monoclinic ordered Ga0.5Al0.5S (space group C2/c, monoclinic) by r2SCAN+rVV10 → shortest Al–S bond length 2.24 Å, shortest Ga–S bond length 2.81 Å